DFT results

DFT-HSE06 run on rhombohedral Cd₃MgS₂Se₂ in R3m, (112̄0) slab, 10.5 Å thick layer finished: mean nearest-neighbor separation = 2.516 Å, slab thickness between the outermost nuclei = 9.133 Å, shortest interatomic distance = 2.380 Å
DFT-HSE06 run on trigonal Mg₂SeTe in P3m1, (112̄0) slab, 11.0 Å thick layer finished: mean nearest-neighbor separation = 2.591 Å, slab thickness between the outermost nuclei = 9.505 Å, shortest interatomic distance = 2.483 Å
DFT-r2SCAN run on monoclinic CGeSi₂ in Cm, (010) slab, 5.0 Å thick layer finished: mean nearest-neighbor separation = 1.894 Å, slab thickness between the outermost nuclei = 3.796 Å, shortest interatomic distance = 1.829 Å
r2SCAN+D3(BJ) run on monoclinic S₄VW in Cm, isolated sheet, 1-layer-thick film finished: mean nearest-neighbor separation = 2.362 Å, thickness between the outermost atoms = 3.023 Å, a-axis lattice constant = 3.174 Å, cell parameter along the b axis = 5.512 Å
DFT-r2SCAN run on orthorhombic Bi₂La₃Te in Immm, (001) slab, 13.8 Å thick layer finished: mean nearest-neighbor separation = 3.258 Å, slab thickness between the outermost nuclei = 11.89 Å, shortest interatomic distance = 3.175 Å
DFT-r2SCAN run on cubic Ca₆Mg₂N in Fm3̄m, (111) slab, 5.9 Å thick layer finished: mean nearest-neighbor separation = 2.667 Å, slab thickness between the outermost nuclei = 2.736 Å, shortest interatomic distance = 2.425 Å
DFT-r2SCAN run on monoclinic Ag₂SiTe₃ in Cc, (010) slab, 6.6 Å thick layer finished: mean nearest-neighbor separation = 2.569 Å, slab thickness between the outermost nuclei = 5.282 Å, shortest interatomic distance = 2.464 Å
rVV10 run on monoclinic Co₂MnSe₆ in C2/m, isolated sheet, 2 ML finished: mean nearest-neighbor separation = 2.407 Å, thickness between the outermost atoms = 8.470 Å, mean interlayer spacing ⟨d⟩ = 5.541 Å